DFT results

| formula | space group | theory | remark | energy relative to the Pna21 ordering [meV/atom] |
|---|---|---|---|---|
| monoclinic ordered Cd0.5Hg0.5S | P21 | optB88-vdW | doubtful: it includes the strain energy of another functional's geometry | -0.399 |